Relaxed structures from a DFT study of interstitial H in amorphous In-Al-Zn oxide (In:Al:Zn = 3:1:2)

They can include metastable forms and reference structures, such as a clean host or a free molecule. Learned potentials proposed many of the starting structures, and made any amorphous part.

A periodic cell (Al11HIn33O88Zn22, charge +1), relaxed in r2SCAN:
155
Lattice="12.4054 0 0 0 12.4054 0 0 0 12.4054" pbc="T T T"
O 5.948 5.107 0.034
O 8.459 9.474 0.029
Zn 0.85 6.196 0.067
O 2.553 7.274 0.126
Zn 10.985 7.653 0.058
O 5.305 9.75 0.189
O 1.625 4.489 0.264
In 3.985 5.833 0.425
In 7.689 1.882 0.472
O 8.256 4.15 0.56
In 10.336 4.613 0.629
O 11.786 9.373 0.738
O 3.864 0.316 0.802
In 6.75 8.374 0.931
Zn 0.711 2.953 1.118
Zn 10.49 1.152 1.211
In 9.932 10.35 1.165
In 5.544 11.532 1.271
O 11.254 2.926 1.513
O 12.074 6.577 1.517
In 3.202 8.956 1.503
In 3.921 2.4 1.6
O 7.712 6.589 1.697
O 4.776 7.533 1.71
O 6.099 2.541 1.802
O 0.951 11.489 1.918
O 4.055 4.448 2.014
In 6.847 4.604 2.201
O 8.866 1.833 2.29
O 1.931 1.983 2.253
O 9.966 8.465 2.488
O 10.317 11.931 2.475
O 4.125 10.549 2.642
O 10.026 5.34 2.688
Al 9.12 6.893 2.743
In 12.256 8.432 2.71
In 2.7 12.241 2.654
O 6.884 11.837 2.828
O 1.886 8.539 2.985
O 6.648 8.938 3.058
Zn 12.058 5.506 3.195
O 4.237 1.156 3.435
Zn 6.164 1.29 3.356
Al 5.434 7.662 3.37
Zn 12.081 11.661 3.368
O 5.681 5.949 3.602
In 9.886 3.36 3.657
Al 4.204 5.003 3.664
In 8.852 0.334 3.852
Zn 1.02 2.334 3.945
Al 6.972 10.451 3.936
O 12.134 3.772 3.988
O 7.857 4.202 4.053
O 2.679 5.639 4.219
O 11.734 9.916 4.204
O 12.298 6.996 4.389
O 8.628 10.692 4.444
O 8.791 7.275 4.461
O 0.298 0.628 4.553
Zn 2.19 7.482 4.572
O 2.421 11.434 4.577
O 4.392 8.163 4.719
In 9.836 9.088 4.748
O 7.218 1.295 4.899
O 4.64 3.794 4.883
O 10.04 1.675 4.956
In 4.014 10.25 4.973
Zn 3.995 1.946 5.16
O 5.989 10.654 5.356
Zn 6.518 3.745 5.469
O 2.136 2.429 5.601
In 8.552 5.686 5.699
O 10.096 4.331 5.772
Zn 12.028 3.935 5.919
Zn 11.406 0.785 6.019
In 2.707 4.596 6.039
Zn 0.071 9.853 6.026
In 1.734 0.094 6.156
O 1.478 8.456 6.247
Zn 5.258 7.132 6.324
O 6.561 5.68 6.367
In 12.21 7.008 6.491
O 10.815 8.574 6.555
O 4.936 1.603 6.834
O 0.792 5.181 6.827
In 7.021 1.006 6.923
O 3.648 6.285 6.898
O 12.217 11.557 6.884
O 11.902 2.405 7.143
In 9.664 2.69 7.114
O 7.552 3.164 7.138
O 3.368 10.843 7.057
Zn 6.561 10.175 7.178
O 9.107 0.604 7.306
O 8.456 9.778 7.281
O 5.212 8.731 7.611
O 8.88 6.213 7.807
Zn 9.232 8.127 7.842
In 2.871 8.854 7.832
O 3.068 3.643 7.881
Zn 1.361 2.563 7.952
O 1.818 0.672 8.13
Al 4.434 2.591 8.204
In 9.635 11.219 8.224
O 6.316 11.895 8.227
Zn 4.271 12.115 8.258
In 7.093 5.132 8.391
O 11.631 6.709 8.586
O 5.426 3.885 8.922
Zn 0.802 5.603 8.89
In 3.88 5.62 8.866
O 9.918 3.484 9.05
In 0.491 11.661 9.046
O 2.228 6.961 9.068
O 5.747 6.578 9.157
O 1.487 9.692 9.208
Al 5.654 8.304 9.312
O 11.207 10.386 9.312
O 4.179 1.376 9.402
Zn 11.554 8.518 9.548
O 1.121 3.829 9.641
O 11.371 0.775 9.725
In 10.008 5.809 9.793
O 9.511 8.058 9.853
O 6.901 9.458 9.897
In 11.644 2.813 10.149
O 4.132 8.665 10.147
O 8.835 11.809 10.089
Zn 8.548 3.041 10.347
O 8.03 5.01 10.347
In 6.783 11.704 10.347
O 4.611 11.436 10.449
In 1.964 8.247 10.714
O 3.529 4.907 10.829
Al 10.146 0.249 10.888
O 6.893 2.269 10.929
Al 8.181 8.641 10.86
In 5.353 3.607 11.024
O 1.411 12.238 10.972
In 3.368 0.601 11.149
O 11.238 4.604 11.137
O 0.02 7.536 11.105
Al 2.145 3.675 11.19
Al 4.185 9.979 11.276
H 0.958 1.261 11.39
O 7.115 7.382 11.522
O 0.853 2.241 11.602
O 9.583 1.764 11.667
O 3.566 2.623 11.836
Al 7.743 5.763 12.039
O 9.563 6.413 12.101
O 2.574 9.939 12.093
O 10.919 11.885 12.286
In 0.548 11.007 12.403
O 6.945 12.324 12.361

A periodic cell (Al11HIn33O88Zn22, charge +1), relaxed in HSE06:
155
Lattice="12.4054 0 0 0 12.4054 0 0 0 12.4054" pbc="T T T"
O 5.949 5.109 0.029
O 8.468 9.469 0.038
In 0.562 11.02 0.014
Zn 0.889 6.211 0.11
O 2.584 7.27 0.121
Zn 11.01 7.635 0.074
O 1.603 4.478 0.236
O 5.318 9.748 0.195
In 4.012 5.841 0.422
In 7.664 1.872 0.479
O 8.251 4.15 0.559
In 10.324 4.586 0.618
O 3.873 0.33 0.802
O 11.804 9.383 0.754
In 6.76 8.373 0.938
Zn 0.717 2.929 1.086
In 9.952 10.345 1.146
Zn 10.464 1.162 1.205
In 5.535 11.53 1.262
O 11.261 2.922 1.484
O 12.089 6.586 1.534
In 3.213 8.956 1.511
In 3.921 2.412 1.598
O 7.71 6.582 1.703
O 4.78 7.54 1.708
O 6.099 2.563 1.809
O 0.973 11.519 1.918
O 4.023 4.458 2.002
In 6.866 4.603 2.206
O 8.85 1.832 2.3
O 1.936 1.992 2.252
O 9.976 8.444 2.478
O 10.308 11.924 2.456
O 4.119 10.552 2.63
O 10.025 5.316 2.675
Al 9.131 6.872 2.729
In 12.266 8.426 2.71
In 2.721 12.258 2.651
O 6.873 11.821 2.811
O 1.888 8.54 2.974
O 6.652 8.926 3.053
Zn 12.036 5.5 3.211
O 4.243 1.188 3.424
Zn 6.17 1.287 3.357
Al 5.436 7.656 3.366
Zn 12.082 11.661 3.351
O 5.672 5.941 3.583
In 9.865 3.351 3.678
Al 4.192 5.004 3.652
In 8.854 0.315 3.844
Zn 1.011 2.33 3.943
Al 6.972 10.444 3.924
O 12.104 3.757 3.993
O 7.852 4.205 4.059
O 2.68 5.638 4.228
O 11.732 9.91 4.186
O 12.311 6.996 4.393
O 8.818 7.249 4.449
O 8.631 10.669 4.423
O 0.303 0.615 4.558
Zn 2.173 7.479 4.563
O 2.502 11.5 4.588
O 4.399 8.168 4.713
In 9.84 9.069 4.7
O 7.222 1.211 4.899
O 10.027 1.658 4.949
O 4.632 3.806 4.878
In 4.029 10.248 4.973
Zn 3.984 1.961 5.161
O 5.996 10.623 5.347
Zn 6.496 3.809 5.484
O 2.126 2.451 5.604
In 8.564 5.693 5.711
O 10.073 4.316 5.783
Zn 12.012 3.934 5.925
Zn 11.411 0.798 6.018
In 2.706 4.599 6.041
Zn 0.032 9.843 6.027
In 1.718 0.076 6.155
Zn 5.243 7.143 6.335
O 1.47 8.458 6.261
O 6.581 5.707 6.376
In 12.217 7.018 6.491
O 10.799 8.555 6.514
O 4.933 1.606 6.839
O 0.785 5.19 6.813
In 7.017 1.019 6.92
O 3.663 6.25 6.906
O 12.238 11.556 6.873
O 11.887 2.407 7.149
In 9.646 2.686 7.122
O 7.539 3.167 7.124
O 3.376 10.823 7.058
Zn 6.558 10.177 7.18
O 9.093 0.615 7.326
O 8.45 9.786 7.321
O 5.202 8.732 7.627
O 8.877 6.215 7.813
Zn 9.25 8.134 7.849
In 2.849 8.879 7.846
Zn 1.374 2.557 7.926
O 3.075 3.644 7.881
O 1.801 0.66 8.115
Al 4.436 2.594 8.21
In 9.6 11.234 8.244
O 6.321 11.906 8.23
Zn 4.279 12.127 8.24
In 7.09 5.148 8.4
O 11.628 6.722 8.581
O 5.43 3.888 8.927
Zn 0.809 5.62 8.879
In 3.883 5.622 8.869
O 9.904 3.458 9.048
In 0.481 11.666 9.049
O 2.245 6.976 9.065
O 5.742 6.583 9.163
O 1.47 9.687 9.227
Al 5.646 8.307 9.322
O 11.199 10.399 9.27
O 4.161 1.374 9.397
O 1.114 3.839 9.628
Zn 11.566 8.532 9.566
O 11.369 0.784 9.745
In 10.004 5.819 9.792
O 9.517 8.055 9.868
O 6.9 9.449 9.917
In 11.651 2.821 10.117
O 8.827 11.814 10.105
O 4.131 8.676 10.159
O 8.041 5.027 10.344
Zn 8.556 3.054 10.381
In 6.779 11.682 10.352
O 4.614 11.439 10.471
In 1.979 8.246 10.721
O 3.531 4.907 10.825
Al 10.145 0.247 10.898
Al 8.185 8.631 10.873
O 6.888 2.302 10.955
In 5.348 3.616 11.026
O 1.424 12.223 10.972
O 11.187 4.58 11.115
O 0.04 7.547 11.114
In 3.373 0.604 11.151
Al 2.147 3.677 11.174
Al 4.191 9.981 11.291
H 0.966 1.26 11.359
O 7.122 7.38 11.54
O 0.863 2.234 11.566
O 9.556 1.733 11.701
O 3.57 2.625 11.83
Al 7.753 5.762 12.046
O 9.572 6.405 12.124
O 2.583 9.927 12.109
O 10.932 11.861 12.271
O 6.914 12.335 12.348

A periodic cell (Al11In33O88Zn22), relaxed in r2SCAN:
154
Lattice="12.4054 0 0 0 12.4054 0 0 0 12.4054" pbc="T T T"
O 5.967 5.073 0.007
O 6.916 0.04 0.067
O 2.564 7.241 0.088
O 5.323 9.78 0.147
O 1.8 4.525 0.255
In 3.948 5.754 0.388
In 7.755 1.937 0.53
O 8.268 4.117 0.569
In 10.378 4.565 0.657
O 11.75 9.338 0.707
O 3.773 0.305 0.772
Zn 0.87 2.843 0.923
In 6.736 8.371 0.898
In 9.897 10.319 1.136
Zn 10.572 1.12 1.247
O 11.423 2.851 1.309
In 5.488 11.549 1.27
O 12.05 6.498 1.464
In 3.198 8.923 1.467
In 3.988 2.381 1.594
O 7.699 6.562 1.687
O 4.784 7.519 1.682
O 6.162 2.534 1.845
O 0.916 11.507 1.875
O 4.196 4.442 2.033
O 1.983 1.99 2.247
In 6.785 4.622 2.206
O 8.975 1.864 2.336
O 9.945 8.426 2.472
O 10.297 11.889 2.467
O 4.096 10.53 2.627
In 2.677 12.235 2.627
O 10.001 5.288 2.691
Al 9.106 6.853 2.739
In 12.219 8.37 2.663
O 6.868 11.818 2.831
O 1.848 8.504 2.926
O 6.641 8.943 3.05
Zn 12.048 5.451 3.158
Al 5.408 7.696 3.349
Zn 12.071 11.61 3.348
O 4.266 1.127 3.413
Zn 6.183 1.261 3.372
Al 4.209 5.031 3.672
O 5.667 6.003 3.661
In 9.796 3.362 3.763
In 8.868 0.308 3.856
Zn 0.969 2.316 3.864
Al 6.958 10.445 3.95
O 12.052 3.719 3.956
O 7.805 4.225 4.076
O 2.645 5.625 4.155
O 11.726 9.871 4.173
O 12.239 6.952 4.345
O 8.623 10.672 4.439
O 0.275 0.61 4.501
O 8.787 7.246 4.456
Zn 2.207 7.487 4.53
O 2.448 11.477 4.585
O 4.336 8.192 4.681
In 9.823 9.064 4.737
O 7.245 1.268 4.898
O 4.626 3.808 4.879
O 10.009 1.643 5.017
In 4.011 10.274 5.013
Zn 3.991 1.949 5.115
O 5.989 10.644 5.387
O 2.121 2.416 5.515
Zn 6.482 3.798 5.514
In 8.547 5.697 5.741
O 10.079 4.323 5.809
Zn 12.018 3.9 5.89
Zn 11.406 0.754 5.994
In 2.66 4.561 5.978
Zn 0.063 9.834 5.998
In 1.725 0.15 6.143
O 1.465 8.429 6.19
Zn 5.222 7.128 6.27
O 6.551 5.702 6.387
In 12.188 6.987 6.443
O 10.803 8.559 6.542
O 4.932 1.649 6.796
O 0.769 5.164 6.783
O 3.624 6.24 6.814
O 12.258 11.548 6.829
In 6.995 1.052 6.917
O 11.913 2.373 7.105
O 7.587 3.2 7.147
O 3.325 10.842 7.116
In 9.702 2.685 7.204
O 8.412 9.759 7.237
Zn 6.511 10.186 7.268
O 9.041 0.64 7.394
O 5.142 8.704 7.54
O 3.042 3.636 7.828
O 8.877 6.219 7.833
In 2.805 8.837 7.821
Zn 9.239 8.148 7.889
Zn 1.322 2.583 8.011
O 1.774 0.691 8.129
Al 4.397 2.586 8.178
In 9.406 11.219 8.314
O 6.268 11.975 8.267
In 7.089 5.155 8.408
Zn 4.181 12.086 8.399
O 11.634 6.711 8.546
In 3.865 5.588 8.782
O 5.436 3.86 8.866
Zn 0.804 5.637 8.87
O 2.266 6.968 9.04
In 0.375 11.655 8.987
O 10.06 3.514 9.116
O 1.218 9.513 9.101
O 5.693 6.567 9.151
Al 5.605 8.298 9.244
O 11.058 10.435 9.287
O 4.094 1.44 9.43
Zn 11.658 8.575 9.445
O 1.156 3.897 9.623
O 6.931 9.328 9.724
O 11.341 0.813 9.763
In 10.063 5.782 9.808
O 9.552 8.03 9.879
O 4.091 8.815 10.046
O 8.7 11.923 10.159
In 11.817 2.766 10.325
Zn 8.643 3.016 10.341
O 8.022 4.941 10.35
In 6.645 12.336 10.392
O 4.558 11.608 10.508
O 3.595 4.903 10.746
In 1.983 8.255 10.707
O 6.943 2.151 10.793
Al 8.144 8.626 10.796
O 1.406 11.884 10.797
Al 10.107 0.266 10.903
In 5.443 3.598 10.961
O 0.038 7.503 11.068
In 3.023 0.748 11.159
Al 2.268 3.69 11.153
O 11.36 4.607 11.202
Al 4.195 10.084 11.246
O 1.266 2.177 11.467
O 7.13 7.348 11.519
O 9.577 1.785 11.7
O 3.774 2.691 11.889
Al 7.758 5.738 12.04
O 9.574 6.337 12.082
O 2.597 9.9 12.087
O 10.87 11.868 12.285
Zn 0.831 6.138 12.399
Zn 10.973 7.627 12.375
O 8.439 9.444 12.398
In 0.503 10.984 12.367

A periodic cell (Al11In33O88Zn22), relaxed in HSE06:
154
Lattice="12.4054 0 0 0 12.4054 0 0 0 12.4054" pbc="T T T"
Zn 0.873 6.167 0.042
O 8.448 9.432 0.001
O 6.889 0.062 0.066
O 2.6 7.239 0.078
O 5.339 9.783 0.148
O 1.791 4.522 0.235
In 3.965 5.748 0.377
In 7.735 1.936 0.54
O 8.259 4.109 0.563
In 10.362 4.541 0.642
O 11.761 9.349 0.719
O 3.778 0.317 0.771
Zn 0.878 2.834 0.904
In 6.74 8.366 0.902
In 9.91 10.312 1.119
Zn 10.549 1.129 1.239
O 11.426 2.848 1.275
In 5.481 11.547 1.261
O 12.061 6.51 1.479
In 3.21 8.925 1.468
In 3.987 2.391 1.592
O 7.694 6.549 1.696
O 4.788 7.526 1.678
O 6.162 2.557 1.851
O 0.936 11.529 1.876
O 4.168 4.449 2.023
O 1.985 1.997 2.246
In 6.797 4.623 2.212
O 8.963 1.857 2.344
O 9.954 8.403 2.463
O 10.289 11.877 2.452
O 4.088 10.535 2.613
In 2.696 12.25 2.624
O 9.999 5.261 2.675
Al 9.115 6.83 2.725
In 12.227 8.364 2.663
O 6.855 11.801 2.817
O 1.85 8.499 2.907
O 6.644 8.931 3.043
Zn 12.024 5.447 3.172
Al 5.406 7.693 3.343
Zn 12.072 11.608 3.333
O 4.271 1.161 3.4
Zn 6.188 1.256 3.369
O 5.657 5.998 3.646
Al 4.197 5.033 3.662
In 8.87 0.286 3.85
In 9.777 3.347 3.777
Zn 0.966 2.307 3.868
Al 6.959 10.436 3.938
O 12.029 3.703 3.956
O 7.799 4.223 4.077
O 2.645 5.628 4.166
O 11.726 9.863 4.159
O 12.248 6.953 4.348
O 8.813 7.218 4.444
O 8.626 10.645 4.417
O 0.284 0.59 4.511
Zn 2.195 7.491 4.52
O 2.534 11.547 4.598
O 4.338 8.2 4.673
In 9.829 9.041 4.691
O 7.246 1.188 4.898
O 4.615 3.819 4.874
O 10 1.622 5.003
In 4.028 10.274 5.018
Zn 3.978 1.961 5.116
O 5.998 10.615 5.38
O 2.11 2.432 5.526
Zn 6.461 3.848 5.521
In 8.555 5.701 5.749
O 10.057 4.307 5.81
Zn 12.002 3.901 5.891
Zn 11.412 0.768 5.994
In 2.66 4.567 5.981
Zn 0.019 9.826 6.006
In 1.712 0.129 6.148
O 1.457 8.433 6.202
Zn 5.21 7.137 6.279
O 6.568 5.724 6.391
In 12.195 6.995 6.443
O 10.787 8.541 6.505
O 4.935 1.661 6.799
O 0.762 5.172 6.768
O 3.637 6.216 6.823
O 12.266 11.545 6.833
In 6.995 1.069 6.914
O 11.896 2.378 7.107
O 7.577 3.205 7.133
O 3.334 10.825 7.118
In 9.687 2.686 7.211
O 8.418 9.78 7.278
Zn 6.518 10.188 7.272
O 9.031 0.657 7.415
O 5.141 8.705 7.551
O 3.047 3.641 7.829
O 8.87 6.222 7.833
In 2.789 8.855 7.831
Zn 9.247 8.158 7.897
Zn 1.332 2.58 7.984
O 1.752 0.681 8.118
Al 4.397 2.59 8.182
In 9.395 11.242 8.334
O 6.276 11.996 8.273
In 7.085 5.165 8.411
Zn 4.198 12.084 8.399
O 11.631 6.72 8.542
In 3.867 5.59 8.786
O 5.44 3.86 8.873
Zn 0.808 5.652 8.861
O 2.28 6.98 9.037
In 0.369 11.663 9.002
O 10.043 3.501 9.108
O 5.687 6.565 9.15
O 1.224 9.518 9.122
Al 5.603 8.294 9.248
O 11.058 10.447 9.265
O 4.074 1.438 9.424
Zn 11.669 8.581 9.468
O 1.145 3.903 9.613
O 6.937 9.298 9.736
O 11.342 0.826 9.789
In 10.054 5.782 9.799
O 9.559 8.018 9.893
O 4.096 8.823 10.051
O 8.695 11.939 10.169
In 11.821 2.779 10.302
O 8.031 4.954 10.345
Zn 8.646 3.024 10.364
In 6.645 12.362 10.398
O 4.567 11.615 10.518
O 3.593 4.898 10.738
In 2.001 8.259 10.71
O 6.934 2.161 10.8
Al 8.147 8.605 10.808
O 1.406 11.881 10.813
Al 10.104 0.272 10.916
In 5.435 3.594 10.96
Al 2.265 3.692 11.14
O 0.063 7.512 11.083
In 3.022 0.752 11.16
O 11.306 4.588 11.177
Al 4.208 10.088 11.252
O 1.276 2.179 11.443
O 7.132 7.339 11.539
O 9.549 1.767 11.728
O 3.778 2.692 11.889
Al 7.763 5.731 12.043
O 9.574 6.329 12.106
O 2.612 9.89 12.093
O 10.874 11.856 12.278
O 5.963 5.064 12.403
Zn 10.993 7.606 12.389
In 0.508 10.994 12.384

A periodic cell (Al11HIn33O88Zn22, charge +1), relaxed in r2SCAN:
155
Lattice="12.4054 0 0 0 12.4054 0 0 0 12.4054" pbc="T T T"
O 5.993 5.11 0.038
O 6.966 0.034 0.122
O 2.602 7.29 0.137
Zn 0.96 6.166 0.197
O 5.375 9.818 0.171
O 1.847 4.499 0.304
In 4.006 5.813 0.406
In 7.769 1.954 0.529
O 8.279 4.128 0.563
In 10.386 4.585 0.644
O 11.785 9.289 0.627
O 3.785 0.301 0.774
Zn 0.884 2.835 0.929
In 6.766 8.391 0.905
O 11.425 2.823 1.147
In 9.928 10.283 1.105
Zn 10.576 1.101 1.239
In 5.513 11.571 1.319
O 12.019 6.501 1.48
In 3.21 8.963 1.512
In 4.001 2.394 1.562
O 7.719 6.587 1.676
O 4.805 7.557 1.69
O 6.172 2.553 1.818
O 0.929 11.483 1.887
O 4.228 4.451 2.015
O 1.999 1.976 2.233
In 6.783 4.647 2.192
O 8.988 1.861 2.322
O 10.293 11.868 2.439
O 9.966 8.445 2.474
In 2.686 12.246 2.64
O 9.985 5.298 2.684
Al 9.116 6.878 2.739
In 12.196 8.374 2.682
O 4.106 10.551 2.659
O 1.824 8.526 2.93
O 6.879 11.836 2.885
O 6.654 8.962 3.071
Zn 12.005 5.463 3.193
Zn 12.053 11.59 3.342
O 4.292 1.145 3.367
Zn 6.204 1.307 3.357
Al 5.415 7.722 3.365
In 9.727 3.357 3.745
Al 4.221 5.043 3.655
O 5.67 6.026 3.656
In 8.858 0.298 3.835
Zn 0.948 2.297 3.83
O 11.989 3.665 3.832
Al 6.964 10.451 3.992
O 7.765 4.235 4.059
O 2.655 5.636 4.118
O 11.719 9.87 4.21
O 12.296 6.936 4.38
O 0.234 0.603 4.489
O 8.799 7.262 4.459
Zn 2.161 7.477 4.522
O 8.631 10.684 4.474
O 2.513 11.565 4.633
O 4.33 8.211 4.691
In 9.82 9.072 4.815
O 7.245 1.338 4.893
O 4.607 3.814 4.869
O 9.98 1.636 5
Zn 4.008 1.936 5.077
In 4.005 10.281 5.065
O 5.989 10.652 5.433
O 2.127 2.38 5.465
Zn 6.47 3.75 5.498
Zn 11.938 3.886 5.747
In 8.491 5.708 5.725
O 10.018 4.329 5.763
In 2.663 4.561 5.932
Zn 11.351 0.73 5.986
Zn 0.064 9.813 6.035
In 1.684 0.257 6.12
O 1.467 8.415 6.217
Zn 5.168 7.11 6.275
O 6.5 5.684 6.376
In 12.266 6.897 6.515
O 10.86 8.502 6.574
O 0.743 5.003 6.705
O 4.931 1.642 6.773
O 3.553 6.256 6.823
O 12.32 11.569 6.844
In 6.986 1.039 6.901
O 11.834 2.396 7.029
In 9.669 2.701 7.186
O 7.556 3.196 7.157
O 8.441 9.698 7.174
O 3.267 10.853 7.191
Zn 6.54 10.102 7.28
O 9.034 0.63 7.378
O 5.106 8.688 7.557
O 3.001 3.637 7.809
O 8.821 6.188 7.838
In 2.773 8.809 7.85
Zn 1.087 3.015 7.937
Zn 9.26 8.102 7.881
O 1.514 0.946 8.127
Al 4.327 2.541 8.149
In 9.332 11.2 8.288
O 6.341 11.948 8.291
In 7.012 5.107 8.384
Zn 4.346 11.884 8.432
H 2.411 1.029 8.584
O 11.603 6.697 8.559
In 3.753 5.556 8.782
O 5.373 3.762 8.888
In 0.301 11.646 9.003
O 10.033 3.496 9.108
O 5.615 6.51 9.144
O 2.254 7.01 9.103
O 1.15 9.502 9.14
O 3.751 1.273 9.217
O 11 10.434 9.239
Al 5.59 8.246 9.253
Zn 11.631 8.589 9.346
Zn 0.636 5.874 9.55
O 1.161 4.016 9.711
O 6.952 9.274 9.655
O 11.343 0.817 9.776
In 9.974 5.729 9.756
O 9.573 8.017 9.872
O 4.117 8.847 10.081
O 8.716 11.874 10.166
Zn 8.619 2.977 10.314
O 7.936 4.901 10.346
In 11.821 2.752 10.397
O 4.626 11.641 10.528
In 6.708 12.326 10.454
O 6.91 2.126 10.788
O 3.618 4.939 10.792
In 2.015 8.323 10.759
Al 8.154 8.613 10.775
O 1.423 11.866 10.756
Al 10.11 0.245 10.9
In 5.5 3.675 10.976
O 0.155 7.306 11.041
In 3.026 0.727 11.2
Al 2.307 3.698 11.181
O 11.318 4.616 11.151
Al 4.251 10.113 11.278
O 1.304 2.173 11.46
O 7.119 7.356 11.505
O 9.551 1.758 11.672
O 3.828 2.661 11.814
Al 7.767 5.755 12.039
O 9.57 6.337 12.041
O 2.642 9.947 12.112
Zn 11.028 7.574 12.292
O 10.898 11.85 12.268
O 8.45 9.444 12.368
In 0.521 10.997 12.367

A periodic cell (Al11HIn33O88Zn22, charge +1), relaxed in HSE06:
155
Lattice="12.4054 0 0 0 12.4054 0 0 0 12.4054" pbc="T T T"
O 5.988 5.097 0.024
O 6.928 0.058 0.114
O 2.628 7.282 0.128
Zn 0.983 6.175 0.22
O 5.383 9.815 0.172
O 1.834 4.493 0.286
In 4.019 5.808 0.395
In 7.747 1.951 0.538
O 8.269 4.119 0.554
In 10.365 4.559 0.634
O 11.793 9.298 0.639
O 3.786 0.31 0.77
Zn 0.889 2.825 0.912
In 6.767 8.383 0.91
O 11.426 2.82 1.123
In 9.939 10.274 1.093
Zn 10.55 1.109 1.229
In 5.501 11.565 1.307
O 12.035 6.51 1.492
In 3.217 8.962 1.51
In 4.001 2.401 1.559
O 7.71 6.573 1.689
O 4.803 7.56 1.686
O 6.17 2.574 1.825
O 0.951 11.504 1.886
O 4.2 4.457 2.003
O 2 1.981 2.232
In 6.79 4.648 2.198
O 8.973 1.851 2.327
O 10.285 11.854 2.424
O 9.976 8.422 2.472
O 4.09 10.556 2.644
In 2.705 12.258 2.64
O 9.981 5.27 2.668
Al 9.122 6.854 2.728
In 12.206 8.364 2.681
O 1.826 8.521 2.913
O 6.87 11.812 2.861
O 6.651 8.946 3.063
Zn 11.985 5.457 3.201
Zn 12.054 11.587 3.324
O 4.3 1.177 3.351
Zn 6.212 1.298 3.353
Al 5.406 7.718 3.36
Al 4.204 5.044 3.643
O 5.655 6.02 3.643
In 8.859 0.27 3.828
Zn 0.941 2.294 3.827
In 9.709 3.338 3.758
O 11.969 3.654 3.837
Al 6.963 10.438 3.975
O 7.757 4.227 4.062
O 2.651 5.639 4.128
O 11.726 9.863 4.195
O 12.293 6.936 4.381
O 8.822 7.232 4.449
O 8.633 10.649 4.45
O 0.235 0.589 4.492
Zn 2.156 7.484 4.515
O 4.327 8.221 4.684
O 2.606 11.65 4.658
In 9.834 9.046 4.759
O 7.249 1.239 4.892
O 4.589 3.827 4.864
O 9.969 1.612 4.982
Zn 3.998 1.944 5.074
In 4.016 10.284 5.079
O 5.996 10.623 5.418
O 2.116 2.387 5.472
Zn 6.44 3.816 5.511
In 8.505 5.709 5.734
Zn 11.924 3.884 5.752
O 9.999 4.308 5.767
In 2.663 4.57 5.936
Zn 11.346 0.741 5.984
Zn 0.031 9.81 6.043
In 1.662 0.271 6.111
O 1.457 8.415 6.233
Zn 5.162 7.121 6.283
O 6.521 5.707 6.382
In 12.268 6.908 6.511
O 10.843 8.492 6.537
O 0.739 5.015 6.682
O 4.94 1.666 6.771
O 3.569 6.234 6.831
In 6.989 1.063 6.899
O 12.338 11.573 6.851
O 11.824 2.397 7.034
O 7.552 3.208 7.144
In 9.662 2.707 7.202
O 8.443 9.726 7.221
O 3.295 10.812 7.197
Zn 6.545 10.106 7.273
O 9.029 0.655 7.401
O 5.124 8.683 7.566
O 3.004 3.643 7.811
O 8.82 6.194 7.837
Zn 1.097 3.01 7.925
Zn 9.266 8.117 7.887
In 2.759 8.821 7.864
O 1.525 0.933 8.119
Al 4.327 2.546 8.149
In 9.321 11.226 8.308
O 6.347 11.974 8.293
In 7.014 5.119 8.389
Zn 4.354 11.884 8.434
H 2.417 1.027 8.575
O 11.604 6.711 8.552
In 3.762 5.561 8.785
O 5.377 3.765 8.893
In 0.297 11.657 9.017
O 10.025 3.493 9.109
O 5.616 6.508 9.148
O 2.272 7.022 9.102
O 3.749 1.274 9.213
O 1.154 9.504 9.165
O 11.001 10.452 9.217
Al 5.594 8.245 9.257
Zn 11.64 8.601 9.37
Zn 0.644 5.892 9.539
O 1.142 4.02 9.704
In 9.973 5.735 9.749
O 6.956 9.251 9.682
O 11.348 0.835 9.802
O 9.581 8.008 9.886
O 4.121 8.852 10.08
O 8.711 11.895 10.176
Zn 8.625 2.991 10.342
O 7.955 4.919 10.338
In 11.825 2.767 10.392
O 4.629 11.643 10.535
In 6.705 12.351 10.454
O 6.906 2.14 10.794
O 3.612 4.931 10.783
In 2.031 8.319 10.764
Al 8.158 8.593 10.792
O 1.418 11.866 10.772
Al 10.109 0.252 10.91
In 5.485 3.665 10.973
O 0.175 7.306 11.048
O 11.279 4.608 11.141
In 3.026 0.728 11.198
Al 2.3 3.699 11.171
Al 4.261 10.111 11.279
O 1.31 2.174 11.438
O 7.123 7.346 11.527
O 9.529 1.743 11.7
O 3.825 2.659 11.814
Al 7.771 5.745 12.04
O 9.57 6.33 12.069
O 2.652 9.933 12.112
Zn 11.048 7.55 12.312
O 10.9 11.837 12.261
O 8.457 9.429 12.382
In 0.524 11.005 12.382
